Computed values

r2SCAN run on Mg14NiSn (Amm2) finished: plasma frequency = 4.43 eV, rms Fermi velocity = 6.72 ×10⁵ m/s, resistivity times mean free path = 18.1 ×10⁻¹⁶ Ω m², lowest plasma frequency = 4.35 eV, highest plasma frequency = 4.49 eV, resistivity times mean free path along best axis = 17.5 ×10⁻¹⁶ Ω m²